Computed values

r2SCAN+rVV10 gives Rb₄YNp₃Se₈ (space group R-3m, No. 166) an Y–Se nearest-neighbor distance of 2.91 angstrom, a Np–Se nearest-neighbor distance of 2.95 angstrom and a Rb–Se nearest-neighbor distance of 3.41 angstrom. DFT (r2SCAN) gives Li3Al2 (space group R-3m) a NN Al–Al separation of 2.70 angstrom, a Li–Al nearest-neighbor distance of 2.74 angstrom and a NN Li–Li separation of 2.74 angstrom. DFT (r2SCAN) predicts that Ca₂PdZn₂ (space group C2/c, No. 15) has a Pd–Zn nearest-neighbor distance of 2.56 angstrom and a Ca–Zn nearest-neighbor distance of 3.07 angstrom. DFT (r2SCAN) predicts that Sc₅Ag₃ (space group P4/mmm, No. 123) has a Sc–Ag nearest-neighbor distance of 2.93 angstrom. DFT (r2SCAN) gives Zr₂Pd₉Te (space group P4/mmm, No. 123) a Zr–Pd nearest-neighbor distance of 2.77 angstrom, a NN Pd–Pd separation of 2.80 angstrom and a Pd–Te nearest-neighbor distance of 2.83 angstrom. DFT (r2SCAN) predicts that Ba₅Sr₄ (space group I4/mmm, No. 139) has a NN Sr–Sr separation of 4.22 angstrom and a NN Ba–Ba separation of 4.30 angstrom. r2SCAN+rVV10 gives MgSn₂As₂ (space group R-3m, No. 166) a Sn–As nearest-neighbor distance of 2.76 angstrom and a Mg–As nearest-neighbor distance of 2.83 angstrom. DFT (r2SCAN) predicts that LaPaN₂Se (space group I4mm, No. 107) has a Pa–N nearest-neighbor distance of 2.19 angstrom, a La–N nearest-neighbor distance of 2.43 angstrom and a La–Se nearest-neighbor distance of 3.40 angstrom. DFT (r2SCAN) gives HoNiSn₂ (space group Pnma, No. 62) a Ni–Sn nearest-neighbor distance of 2.48 angstrom, a Ho–Ni nearest-neighbor distance of 3.07 angstrom and a Ho–Sn nearest-neighbor distance of 3.10 angstrom. DFT (r2SCAN) gives SrCaPd4 (space group F-43m) a NN Pd–Pd separation of 2.74 angstrom, a Ca–Pd nearest-neighbor distance of 3.22 angstrom and a Sr–Pd nearest-neighbor distance of 3.22 angstrom. DFT (r2SCAN) predicts that C14 VBe2 (space group P63/mmc) has a NN Be–Be separation of 2.13 angstrom and a V–Be nearest-neighbor distance of 2.54 angstrom. DFT (r2SCAN) predicts that Ti8Ge2Sb (space group C2/m) has a Ti–Ge nearest-neighbor distance of 2.63 angstrom and a Ti–Sb nearest-neighbor distance of 2.77 angstrom. r2SCAN+rVV10 gives C28H24Cu2N6O12 (space group P-1) a H–O nearest-neighbor distance of 0.99 angstrom, a H–C nearest-neighbor distance of 1.08 angstrom, a N–O nearest-neighbor distance of 1.24 angstrom, a C–O nearest-neighbor distance of 1.25 angstrom, a N–C nearest-neighbor distance of 1.32 angstrom and a NN C–C separation of 1.36 angstrom. r2SCAN+rVV10 predicts that Tl₄GeCl₆ (space group Cc, No. 9) has a Ge–Cl nearest-neighbor distance of 2.31 angstrom and a Tl–Cl nearest-neighbor distance of 2.96 angstrom. DFT (r2SCAN) predicts that Sc₅In₂Ga₂ (space group Cmce, No. 64) has a NN Ga–Ga separation of 2.51 angstrom, a Sc–Ga nearest-neighbor distance of 2.77 angstrom and a Sc–In nearest-neighbor distance of 2.96 angstrom. r2SCAN+rVV10 predicts that C12H10Cl3P (space group C2/c) has a C–H nearest-neighbor distance of 1.08 angstrom, a NN C–C separation of 1.39 angstrom, a C–P nearest-neighbor distance of 1.80 angstrom and a P–Cl nearest-neighbor distance of 2.02 angstrom. r2SCAN+rVV10 predicts that Ba₃SnN (space group P6₃/mmc, No. 194) has a Ba–N nearest-neighbor distance of 2.68 angstrom and a Ba–Sn nearest-neighbor distance of 3.82 angstrom. DFT (r2SCAN) predicts that BaPtAl₄Ge₂ (space group R-3m, No. 166) has a Pt–Al nearest-neighbor distance of 2.55 angstrom, an Al–Ge nearest-neighbor distance of 2.58 angstrom and a Ba–Ge nearest-neighbor distance of 3.32 angstrom. DFT (r2SCAN) predicts that Sr2CaSiO (space group P4/mmm) has a Ca–O nearest-neighbor distance of 2.39 angstrom, a Sr–O nearest-neighbor distance of 2.50 angstrom and a Sr–Si nearest-neighbor distance of 3.46 angstrom. r2SCAN+rVV10 predicts that PdC₁₀N₂H₈Cl₄ (space group P-1, No. 2) has a H–C nearest-neighbor distance of 1.08 angstrom, a N–C nearest-neighbor distance of 1.34 angstrom, a NN C–C separation of 1.38 angstrom, a C–Cl nearest-neighbor distance of 1.73 angstrom, a N–Pd nearest-neighbor distance of 2.01 angstrom and a Pd–Cl nearest-neighbor distance of 2.32 angstrom. DFT (r2SCAN) predicts that PuZnPO (space group R-3m) has a Pu–O nearest-neighbor distance of 2.33 angstrom and a Zn–P nearest-neighbor distance of 2.39 angstrom. r2SCAN+rVV10 predicts that La₂SbN (space group P4/nmm, No. 129) has a La–N nearest-neighbor distance of 2.26 angstrom and a La–Sb nearest-neighbor distance of 3.39 angstrom. r2SCAN+rVV10 predicts that Ca(OH)I·4H₂O (space group P-1, No. 2) has an O–H nearest-neighbor distance of 0.97 angstrom, a Ca–O nearest-neighbor distance of 2.38 angstrom and a H–I nearest-neighbor distance of 2.53 angstrom. DFT (r2SCAN) gives CaTaAs₂ (space group R-3m, No. 166) a Ta–As nearest-neighbor distance of 2.65 angstrom and a Ca–As nearest-neighbor distance of 2.90 angstrom.